First-principles data

crystal & space group & functional & formation enthalpy [eV per atom] \\
\hline
Ge2 Mn1 Pd7 & I4/mmm & DFT-r2SCAN & -0.46 \\